| formula | space group | system | method | isotropic hyperfine interaction with the oxygen-17 nucleus [MHz] | ¹⁷O axial hyperfine parameter b with A∥ = a + 2b [MHz] | ¹⁷O quadrupole coupling constant [MHz] | asymmetry parameter η | integrated spin magnetization in the atom's Voronoi volume [electrons] | spin-up minus spin-down s occupation in the atom's PAW sphere [electrons] |
|---|---|---|---|---|---|---|---|---|---|
| alpha-quartz SiO2 | P3221 | Ir on Si's site, charge 0, spin 3/2, about C1 symmetry, nucleus: O with 1 Si at 1.61 Å and 1 Ir at 1.84 Å, 1.84 Å from the atom with the most spin | HSE06 | -8.84 | 7.27 | -5.11 | 0.38 | 0.266 | 0.005 |